Computed values

r²SCAN gives an Y substitutional on Ba (14-fold site) in SnGa5Ba5 (P-6m2) (1 in 15) a density of states within about 0.4 eV of the Fermi level of 0.362 states/eV per atom.